Calculated properties

Compound; System; Functional; Calculated band gap [eV]
Pt2Ga3; (0001) film, about 10 Å thick, with germanium in place of the outermost gallium; r2SCAN; 0.0